Simulation summary

HSE06 on r²SCAN geometries predicts that an O atom (of a hydroxyl; neighbours Zn at 2.03 Å (which has 3 O), In at 2.26 Å (5 O), In at 2.27 Å (6 O); H at 0.987 Å; 0.99 Å from the defect) at an O vacancy holding two H (charge +2; as one H on metal and a hydroxyl; the missing O was bonded to 3 In and 1 Zn; nearest metals In at 1.8 Å, Zn at 2.0 Å, In at 2.4 Å, In at 2.6 Å and Ga at 3.5 Å) in non-crystalline InGaZnO4 (remark: such values missed their lab check; a learned potential made the glass; includes a lasting rearrangement of the glass) has a C_Q (e²qQ/h) of ¹⁷O of -5.26 MHz and an asymmetry parameter of the nuclear quadrupole interaction of 0.11.